With r²SCAN+rVV10, we obtain for the band of the antisymmetric Si-Cl stretch of Cl bonded to Si (one mode per cell) at the reacting site before the step O-SiHCl2* + H2O → O-SiHCl(OH)* + HCl (earlier: SiHCl3 binds at O-H and loses Cl as HCl) on OH-terminated amorphous SiO2 (4.1 OH nm⁻²) (1.5 nm² cell) (remark: one small patch, and a learned potential made the glass) a mean bond distance of the stretching bonds of 2.037 Å and a longitudinal Cartesian force constant between the bonded atoms of 15.3 eV/Å².

With rev-vdW-DF2, we obtain for the band of the C-H stretch of CH2 bonded to C and N (the lower in wavenumber of 2 such; one mode per cell) at the reacting site after the step Si-H* + Hf(NEtMe)4 → Si-NEtMe* + HfH(NEtMe)3 on Si(100)-(2×1) with the dangling bond of each dimer atom saturated by H (1.2 nm² cell) (remark: the product may have lower forms) a mean bond distance of the stretching bonds of 1.114 Å.